DFT results

According to LAK on r2SCAN geometries, a Ga atom (bonded to 4 O; 2.80 Å from the defect) at interstitial H (charge -1; as a hydroxyl; nearest metals Ga at 2.5 Å, Ga at 2.6 Å, Zn at 2.6 Å, Ga at 2.8 Å and Zn at 2.9 Å) in amorphous InGaZnO4 (cooled at 270 K/ps) (remark: such values missed their lab check; a learned potential made the glass; it may ionize in a larger cell; metals trap two of the electrons, and in HSE06 such forms are almost never as stable as charge +1) has a ⁷¹Ga NMR quadrupolar coupling parameter C_Q of -18.0 MHz.